formula	symmetry	functional	formation energy [eV per atom]
hexagonal NpP	P-6m2	r2SCAN-L	-1.02